Simulation summary

amorphous InGaZnO4 of low density (5.53 g/cm³), In atom (neighbours O at 2.04, 2.15, 2.17, 2.21 and 2.26 Å; nearest metal In at 3.07 Å; 4.82 Å from the defect) at an O vacancy (charge +1; the missing O was bonded to 1 In and 2 Ga; nearest metals Ga at 1.7 Å, In at 1.8 Å, Ga at 2.5 Å, Zn at 3.4 Å and In at 3.4 Å) by r2SCAN meta-GGA (remark: a learned potential made the glass; this form is never the stable one in HSE06) → net s spin on the atom (in its PAW sphere) 0.005 electrons, net p spin on the atom (in its PAW sphere) 0.003 electrons, net d spin on the atom (in its PAW sphere) 0.001 electrons